DFT results

Calculations on β-K2SO4-type rubidium tetrabromozincate with r²SCAN+rVV10 yield an electron m* (∥ b) of 0.36 m_0, an a-axis electron effective mass of 0.37 m_0 and an electron mass parallel to the c-axis of 0.40 m_0.
With r2SCAN, we obtain for Ba4YMg5 (#123) a density of states at the Fermi energy of 0.80 per eV per atom.
With r²SCAN shifted to the HSE06 gap, we obtain for NaCaBeF5 (C2/c) an energy at which direct absorption first reaches 1 per micrometre of 9.00 eV, a calculated E_onset − Eg of 0.13 eV, an energy at which direct absorption first reaches 10 per micrometre of 10.02 eV, a coefficient of direct absorption for 589 nm light of 0.00 per μm and a theoretical maximum power conversion efficiency of a 0.5 μm thick solar cell from direct absorption of 0.0 %.
With r2SCAN, we obtain for Gd2MoO3(SeO3)3 (#2) a TMF of 2.3 K, a Curie-Weiss temperature θCW of -1.3 K, an energy width of the spin-wave spectrum of 0.18 meV and a fastest spin-wave speed of 0.014 km/s.